At the DFT (r2SCAN) level, BaPdSeO6 in P312 shows a r2SCAN E_g w/o SOC of 1.94 eV.
At the DFT (r2SCAN) level, K4Al3Si3O12Cl sodalite shows a r2SCAN E_g w/o SOC of 5.20 eV.
At the DFT (r2SCAN) level, monoclinic C16H16N2O4Zn in P2/c, #13 shows a r2SCAN E_g w/o SOC of 2.54 eV.
At the DFT (r2SCAN) level, Sr2Cu2HfS5 in C2/m shows a r2SCAN E_g w/o SOC of 0.40 eV.